Simulation summary

BEEF-vdW run on Sr2Pd4BiSb (No. 15) finished: average DOS within approximately ±0.4 eV of the Fermi level = 0.446 states/eV per atom
PET-OMat-S (machine-learned potential) run on Sc2Ni6Si (No. 164), (0001) surface, 21.2 Å film finished: surface formation energy = 1.53 J/m²
BLYP run on ScVP2O8 (No. 12), neutral native vanadium interstitial, 36-atom cell, from the pure elements (remark: doubtful: it includes the strain energy of another functional's geometry) finished: energy of formation = 1.33 eV
rev-vdW-DF2 run on Mg2Ga2Te2Se3 (C2/m) finished: a-axis lattice constant = 6.957 Å, b-axis lattice constant = 4.040 Å, lattice parameter c = 16.63 Å, mass per unit volume = 4.834 g/cm3, mean nearest-neighbour distance = 2.632 Å, avg. distance from Ga to its 4 NNs = 2.552 Å
HSE06+D3(BJ) run on HfZrTaS6 (No. 8) finished: computed bandgap = 0.00 eV
DFT-LDA run on Ca6Sn2NF (Fm-3m) finished: median optical excitation energy = 1.830 eV
GGA-PBEsol run on Zr6Bi2As (No. 157), Hf_Zr center (11-fold site), 1 in 18 finished: average DOS within approximately ±0.4 eV of the Fermi level = 0.836 states/eV per atom
SevenNet-0 (machine-learned potential) run on CuZn2P2O8 (P-1), neutral Zn vacancy, 26-atom cell, from the pure elements finished: energy of formation = 4.88 eV
PET-OMAD-S (machine-learned potential) run on Pd2Au2Zn (No. 69) finished: B0 = 167 GPa
PBEsol+SOC run on c-Zr3N4 (No. 220) finished: computed largest eigenvalue gap in the neighborhood of the Fermi level = 0.718 eV, computed energy separation between the highest filled and lowest empty states = 0.718 eV; vs experimental value: band gap 1.6 eV (cubic Th3P4 type, direct; spectroscopy combined with theory, soft X-ray spectroscopy)
HSE run on CaCrF5 (No. 15) finished: computed largest eigenvalue gap in the neighborhood of the Fermi level = 4.660 eV, computed energy separation between the highest filled and lowest empty states = 4.660 eV, largest single-site spin moment (m_max) = 2.853 Bohr magnetons
CAM-B3LYP run on LaNi2O4 (No. 88), V_La× center, 28-atom cell finished: computed largest eigenvalue gap in the neighborhood of the Fermi level = 5.050 eV, computed energy separation between the highest filled and lowest empty states = 5.050 eV, cell spin magnetic moment = 7 Bohr magnetons, largest single-site spin moment (m_max) = 0.837 Bohr magnetons
vdW-DF2 run on Mg2GeO4 (No. 70), (001) surface, 13.5 Å film (remark: doubtful: it includes the strain energy of another functional's geometry) finished: surface formation energy = 1.11 J/m²
GGA-PBEsol run on Al3B2P5 (Imm2) finished: Hill shear modulus = 66.48 GPa, Hill-averaged Young's modulus = 164.8 GPa, νH = 0.239, Vickers hardness (empirical model) = 10.04 GPa, aggregate compressional wave velocity VP = 8.651 km s⁻¹, speed of sound (shear waves, polycrystal) = 5.065 km s⁻¹
r²SCAN run on Zr3Pd5 (No. 123), V_Zr× center (14-fold site), 32-atom cell finished: average DOS within approximately ±0.4 eV of the Fermi level = 0.564 states/eV per atom
DFT-LDA run on Cd3Zn2S2Te3 (No. 44), (100) surface, 8.6 Å film finished: electron affinity χ = 4.22 eV